First-principles data

formula  case  method  remark  ΔETS (vs. separated reactants) [eV]  activation energy Ea referenced to the adsorbed state [eV]
a-SiO2 (4.1 OH/nm²)  reaction O-[C3H9Si]* + Mo(NtBu)2(NMe2)2 → O-Mo(NtBu)2(NMe2)* + [C3H9Si]NMe2 (Mo(NtBu)2(NMe2)2 = bis(tert-butylimido)bis(dimethylamido)molybdenum) at a full inhibitor layer of (dimethylamino)trimethylsilane (bound by SiMe3(NMe2) + H* → SiC3H9* + C2H7N; 2.8 per nm²), less one molecule per cell,, 1.45 nm² cell  ωB97M-V//r2SCAN+rVV10  not checked against measurements; an unconfirmed saddle; one patch of a glass that a learned potential made; the slab has a lower form  1.16  2.02